Calculated properties

HSE06 gives Ga2Al3AsSb4 [Cm] (uniaxial [010] strain of -1%) a volume of 27.7 Å³ per atom.